Calculated properties

r²SCAN+rVV10 gives an O atom (bonded to 2 O) of intact adsorbed O3 on amorphous Si3N4 (NH2: 4.3 nm⁻², NH: 4.3 nm⁻²) (at a coverage of 0.86/nm²) (remark: one small patch, and a learned potential made the glass; the surface is metastable, as it has a lower form; at best metastable, as a reacted form is lower) a length of the shortest oxygen–oxygen bond of 1.39 Å, a longest O–O bond length of 1.53 Å and a height relative to the topmost heavy atom of the surface before adsorption of 0.6 Å.

r²SCAN+rVV10 gives an O atom (in C3H9O3Si; bonded to 2 O) of the adsorbed product of the step O-SiMe3* + O3 → O-SiMe2(CH2-OOOH)* (earlier: SiMe3(NMe2) binds at O-H and loses NMe2 as HNMe2) on α-cristobalite SiO2(101) with 4.9 single silanols per nm² (coverage 0.61 per nm²) (remark: the product may have lower forms) a length of the shortest oxygen–oxygen bond of 1.42 Å, a longest O–O bond length of 1.45 Å and a height relative to the topmost heavy atom of the surface before adsorption of 2.6 Å.